Computed values

According to DFT (PBE), MnCd in Pm3̄m (remark: not the ground state) has a volume of 18 Å³ per atom. At the r2SCAN+rVV10 level, ordered W₀.₂₅Mo₀.₇₅S₁.₇₅Se₀.₂₅ in P3m1 shows a volume of 18 Å³ per atom. At the rigid-ion Morse (force field) level, ordered Sn₀.₅Si₀.₅O₂ in P2₁/c (at 8 GPa) shows a volume of 10 Å³ per atom. At the DFT (PBE) level, LuYCo4 in F-43m (-1% uniaxial strain along [110]) shows a volume of 15 Å³ per atom.